Computed values

TASK run on O1 Se3 Te1 (P1), (001)-plane biaxial strain: +1.5% finished: hole mass (harmonic mean over directions) = 0.814 m_e
rev-vdW-DF2 run on Ca1 Sb1 Se3 (R-3), in the CaSbS3 lattice finished: hole mass (harmonic mean over directions) = 0.922 m_e
PBEsol run on ordered CdSe0.125S0.375Te0.5 (C2) finished: hole mass (harmonic mean over directions) = 0.178 m_e
LDA run on Cl2 H1 Y1 (P6_3/mmc), under uniaxial strain of +1% in the [1-100] direction finished: hole mass (harmonic mean over directions) = 1.652 m_e
LDA run on ordered Cd0.5Zn0.5PbO2 (Imm2) (remark: doubtful) finished: hole mass (harmonic mean over directions) = 1.365 m_e
r2SCAN run on As2 Cl1 F1 H8 (F-43m) (remark: doubtful) finished: hole mass (harmonic mean over directions) = 1.262 m_e
rVV10 run on C10H10F6ClN2P (C2/m), under +4.5% shear between [100] and [010] (remark: doubtful) finished: hole mass (harmonic mean over directions) = 7.137 m_e
rev-vdW-DF2 run on MnPtO4 (C2/m) finished: hole mass (harmonic mean over directions) = 2.311 m_e, largest spin moment on one atom = 2.833 μB
PBEsol run on Cs1 Se3 (P-1), under uniaxial strain of +2.4% in the [001] direction finished: hole mass (harmonic mean over directions) = 1.908 m_e
PBEsol run on m-hafnium dioxide, (001)-plane biaxial strain: -1.5% (remark: doubtful) finished: hole mass (harmonic mean over directions) = 3.042 m_e
r2SCAN+D3(BJ) run on C7H5IO2 (P2_1) (remark: doubtful) finished: hole mass (harmonic mean over directions) = 1.950 m_e
r2SCAN run on B6 N1 P5 (Pmm2), (001)-plane biaxial strain: +3% finished: hole mass (harmonic mean over directions) = 0.293 m_e, median energy of the optical transitions = 6.461 eV, energy relative to the unstrained cell = 23.88 meV/atom, mean in-plane stress, positive in tension = 11.60 GPa
SCAN run on zirconium orthogermanate (C2/m) finished: hole mass (harmonic mean over directions) = 2.445 m_e
LDA run on MgHgZnS3 (P3m1) finished: hole mass (harmonic mean over directions) = 0.396 m_e
BEEF-vdW run on Ga2P2SnO8 (P-3) finished: hole mass (harmonic mean over directions) = 2.915 m_e
HSE06+D3(BJ) run on C10H10F6IN2P (C2/m), (100)-plane biaxial strain: -0.5% (remark: doubtful) finished: hole mass (harmonic mean over directions) = 1.610 m_e